Simulation summary

GdRh2In (I4/mmm)
functional: DFT-HSE06
near-Fermi-level density of states (DOS, window half-width ≈ 0.4 eV): 0.310 states/eV per atom
spin polarisation of the electronic states near the Fermi level: -2.16 %
maximum spin magnetic moment on a single atom: 7.099 μB